compound  space group  system  theory  remark  result
tetragonal DyAgSb2(100) surface  P4/nmm  4.3 Å film  PET-OMat-S (machine-learned potential)  -  surface energy per unit area 0.7 J/m²
CaInF6  -  (001)-oriented film, about 13 Å thick, with Cl for the outermost F  LDA  -  WF 8.4 eV
Cs4RuO4  -  (010) film, about 13 Å thick (on the ordered crystal's own axes), with S for the outermost O  HISS  doubtful: the cells may differ in a second way, such as a distortion that only some of them made, so their differences needn't come from the stated change  total magnetic moment per atom 0.2 μB per atom
monoclinic In2AlBSb4(010) surface  Cm  10.7 Å film  r²SCAN  -  calculated band gap Eg 0.5 eV
GaAlSeS  P-3m1  sheet, 4 layers  r²SCAN  -  IP 6.3 eV
tetragonal TiNbSi2As2  P4mm  neutral antisite niobium on the titanium sublattice (Nb_Ti), 24-atom cell, from the pure elements  PBEsol  -  defect formation enthalpy ΔHf 0.1 eV
Hf2CSn  R3m  neutral Hf vacancy (site 1 of 2), 28-atom cell  r²SCAN  -  avg. 1NN radial relaxation around the defect (+ outward, − inward) 0.100 Å; maximum host-atom displacement 0.101 Å
orthorhombic Zr3C2  Immm  -  r²SCAN  -  bulk modulus B0 165 GPa
monoclinic NaCu2H2Se2O10  C2/m  neutral oxygen vacancy (V_O) (site 1 of 4), 34-atom cell  PBEsol  doubtful: the moment doesn't fit the electron count, so bands are partly filled on this k-mesh  calculated largest Eg near the Fermi energy 1.178 eV; calculated E_gap (HOMO-LUMO) 0.000 eV
hexagonal Zr4ZnGaC2(11-20) surface  P-6m2  8.2 Å film  LDA  doubtful: it includes the strain energy of another functional's geometry  surface energy per unit area 2.0 J/m²
tetragonal Y2ScGa2  P4/mbm  -  HSE06  -  average DOS within approximately ±0.4 eV of the Fermi level 0.649 states/eV per atom
orthorhombic ZrCo3Ni3Si6  Cmm2  -  LDA  doubtful: it includes the strain energy of another functional's geometry  excess enthalpy over a mechanical mixture of P6/mmm ZrCo6Si6 and P6/mmm ZrNi6Si6 8.025 meV per atom
orthorhombic Sr3Al2SnGe  Imm2  neutral antisite germanium on the aluminum sublattice (Ge_Al) (next to 1 Al and 2 Ge), 35-atom cell, from the pure elements  r²SCAN  -  defect formation enthalpy ΔHf -0.2 eV
monoclinic Ca3Mg2NbO6  C2  -  r²SCAN  -  formation energy -2.7 eV atom⁻¹
orthorhombic BeSiN2  Pna21  substitutional sodium impurity at the silicon site (Na_Si), 1 in 8  PBEsol  -  total spin magnetic moment of the cell 3 μ_B; max. atomic spin moment ms 0.438 μ_B
tetragonal Mg5Zn(110) surface  P4/mmm  4.5 Å film  r²SCAN  -  average DOS within approximately ±0.2 eV of the Fermi level 0.566 states/eV per atom